| crystal | space group | case | theory | result |
|---|---|---|---|---|
| NbAlN2 | P3m1 | at the lattice parameters of NbVN2 | DFT-PBEsol | mean density of states in a window of roughly ±0.2 eV centred on E_F 0.507 states/eV per atom; average electron speed at the Fermi level 2.939 10⁵ m/s |
| RhNi2Ag | P3m1 | - | AM05 | mean density of states in a window of roughly ±0.2 eV centred on E_F 1.528 states/eV per atom; average electron speed at the Fermi level 2.080 10⁵ m/s; spin polarization near E_F -65.04 %; largest local magnetic moment (spin contribution) 0.793 Bohr magnetons |
| Mo3Mn3Pt2 | P-6m2 | - | DFT-PBE | mean density of states in a window of roughly ±0.2 eV centred on E_F 0.966 states/eV per atom |
| TiSnSe2Te2 | - | sheet | DFT (r2SCAN) | mean density of states in a window of roughly ±0.2 eV centred on E_F 0.285 states/eV per atom |